the reaction CH3NCH* → CH2NCH* + H* on N-terminated ε-TaN(10-11)
functional: rev-vdW-DF2
remark: this method missed its lab check
intrinsic activation energy of the surface step, from the adsorbed reactant: 1.21 eV

reaction Mo(Cp)* → Mo(cyclo[CCHCHCHCH])* + H* on Mo(321)
functional: rev-vdW-DF2
remark: this method missed its lab check
intrinsic activation energy of the surface step, from the adsorbed reactant: 0.48 eV

elementary step SiClN(CH<sub>3</sub>)<sub>2</sub>* + * → N(CH<sub>3</sub>)<sub>2</sub>* + SiCl* on Si-terminated NiSi<sub>2</sub>(111)
functional: RPBE//rev-vdW-DF2
intrinsic activation energy of the surface step, from the adsorbed reactant: 0.26 eV

the reaction cyclo[CH(SiH2)CHCHCHCH]* → (Cp)* + SiH2* on Si-terminated MnP-type RhSi(011) (axes b < a < c)
functional: RPBE//rev-vdW-DF2
intrinsic activation energy of the surface step, from the adsorbed reactant: 0.66 eV

scission of surface-bound COH into surface-bound OH and a carbon adatom on the Al termination of Al<sub>3</sub>Ti(110)
functional: rev-vdW-DF2
remark: this method missed its lab check
intrinsic activation energy of the surface step, from the adsorbed reactant: 0.38 eV

the reaction NH2* → NH* + H* on Ru(0001)
functional: optB88-vdW//rev-vdW-DF2
remark: the same calculation in rev-vdW-DF2 missed its lab check
intrinsic activation energy of the surface step, from the adsorbed reactant: 0.75 eV

elementary step cyclo[CH<sub>2</sub>CH<sub>2</sub>CH<sub>2</sub>CHCH]* → cyclo[CH<sub>2</sub>CH<sub>2</sub>CHCHCH]* + H* on the Rh(111) surface
functional: optB88-vdW//rev-vdW-DF2
remark: the same calculation in rev-vdW-DF2 missed its lab check
intrinsic activation energy of the surface step, from the adsorbed reactant: 0.55 eV
transition-state energy referenced to the vapour-phase reactant: -0.90 eV

scission of surface-bound (CH3)2NNH2 into surface-bound N(CH3)2 and NH2 on W(110)
functional: r2SCAN+rVV10//rev-vdW-DF2
remark: the same calculation in rev-vdW-DF2 missed its lab check
intrinsic activation energy of the surface step, from the adsorbed reactant: 0.40 eV
transition-state energy referenced to the vapour-phase reactant: -1.73 eV

reaction Ti(N(CH3)2)* → Ti(CH3NCH2)* + H* on Si/Ti-terminated C54-TiSi2(131) (axes a < b < c)
functional: RPBE//rev-vdW-DF2
remark: the barrier may be too low, as DFT didn't follow the whole path
intrinsic activation energy of the surface step, from the adsorbed reactant: 0.63 eV

surface reaction CH<sub>2</sub>C(O)O_ads → CH<sub>2</sub>CO_ads + O_ads on single-crystal Cu(111)
functional: r2SCAN+rVV10//rev-vdW-DF2
remark: the same calculation in rev-vdW-DF2 missed its lab check; the top lies below the separated reactants or products
intrinsic activation energy of the surface step, from the adsorbed reactant: 1.09 eV

the reaction SiFCH3* → SiCH3* + F* on Si-terminated CoSi2(111)
functional: optB88-vdW//rev-vdW-DF2
remark: the same calculation in rev-vdW-DF2 missed its lab check
intrinsic activation energy of the surface step, from the adsorbed reactant: 0.81 eV

CH<sub>3</sub>I* → CH<sub>3</sub>* + I* on Al/Ir-terminated IrAl(110)
functional: optB88-vdW//rev-vdW-DF2
remark: the same calculation in rev-vdW-DF2 missed its lab check
intrinsic activation energy of the surface step, from the adsorbed reactant: 0.83 eV
transition-state energy referenced to the vapour-phase reactant: -0.06 eV

reaction Mo((CH3)3CN)2* → Mo((CH3)3CN)* + (CH3)3CN* on Si-terminated Mo3Si(110)
functional: RPBE//rev-vdW-DF2
intrinsic activation energy of the surface step, from the adsorbed reactant: 1.51 eV

the reaction Al(N(CH3)2)Cl* → Al(N(CH3)2)* + Cl* on Al/Sc-terminated Al3Sc(111)
functional: rev-vdW-DF2
remark: this method missed its lab check
intrinsic activation energy of the surface step, from the adsorbed reactant: 0.47 eV

Al(C<sub>2</sub>H<sub>5</sub>)F<sub>2</sub>(ads) → Al(C<sub>2</sub>H<sub>5</sub>)F(ads) + F(ads) on Al-terminated γ-TiAl(110)
functional: RPBE//rev-vdW-DF2
intrinsic activation energy of the surface step, from the adsorbed reactant: 0.57 eV
transition-state energy referenced to the vapour-phase reactant: -0.68 eV

reaction Ni(tmeda)Cl2* → Ni(tmeda)Cl* + Cl* on Ni-terminated δ-Ni2Si(100) (axes b < a < c), tmeda: tetramethylethylenediamine
functional: optB88-vdW//rev-vdW-DF2
remark: the same calculation in rev-vdW-DF2 missed its lab check
intrinsic activation energy of the surface step, from the adsorbed reactant: 0.28 eV
transition-state energy referenced to the vapour-phase reactant: -2.41 eV

CH<sub>3</sub>OH(ads) → CH<sub>2</sub>OH(ads) + H(ads) on Si-terminated IrSi(011) (axes b < a < c)
functional: RPBE//rev-vdW-DF2
intrinsic activation energy of the surface step, from the adsorbed reactant: 1.62 eV
transition-state energy referenced to the vapour-phase reactant: 1.23 eV

CH<sub>3</sub>C(C)NC* → CH<sub>2</sub>C(C)NC* + H* on Co/Si-terminated CoSi(100)
functional: rev-vdW-DF2
remark: this method missed its lab check
intrinsic activation energy of the surface step, from the adsorbed reactant: 0.68 eV

H atom transfer from adsorbed COH to the Si-terminated (112) surface of tetragonal MoSi<sub>2</sub>, leaving CO*
functional: optB88-vdW//rev-vdW-DF2
remark: the same calculation in rev-vdW-DF2 missed its lab check
intrinsic activation energy of the surface step, from the adsorbed reactant: 0.85 eV

cyclo[CCCHCHCH](ads) → cyclo[CCCCHCH](ads) + H(ads) over Al-terminated RuAl (100)
functional: RPBE//rev-vdW-DF2
intrinsic activation energy of the surface step, from the adsorbed reactant: 2.21 eV

the reaction H2* → 2 H* on Al-terminated θ-CuAl2(001) precovered with 8.2 CH3 per nm², 1.46 nm² cell
functional: r2SCAN+rVV10//rev-vdW-DF2
remark: the same calculation in rev-vdW-DF2 missed its lab check on clean surfaces' barriers; the surface itself rearranges
intrinsic activation energy of the surface step, from the adsorbed reactant: 0.94 eV
E<sub>a</sub>,rev (from separately adsorbed products): 1.19 eV
transition-state energy referenced to the vapour-phase reactant: 0.89 eV
TS energy shift, covered minus clean surface, gas-referenced: 0.38 eV

reaction Al(CH3CH(CH2)CH3)2(CH2CHCH2)* → Al(CH3CH(CH2)CH3)2* + CH2CHCH2* on Al/Ni-terminated NiAl(110)
functional: rev-vdW-DF2
remark: this method missed its lab check
intrinsic activation energy of the surface step, from the adsorbed reactant: 0.13 eV
transition-state energy referenced to the vapour-phase reactant: -1.47 eV

process Mo(NH)Cl(a) → Mo(HCl)N(a) on a β-Mo<sub>2</sub>N(001) slab terminated by Mo/N
functional: optB88-vdW//rev-vdW-DF2
remark: the same calculation in rev-vdW-DF2 missed its lab check; a lower path, on which other bonds change too, may exist; a much lower path may exist
intrinsic activation energy of the surface step, from the adsorbed reactant: 3.13 eV

surface reaction CH<sub>3</sub>C(C)CH_ads → CH<sub>3</sub>C(C)C_ads + H_ads on single-crystal Ir(111)
functional: RPBE//rev-vdW-DF2
intrinsic activation energy of the surface step, from the adsorbed reactant: 0.92 eV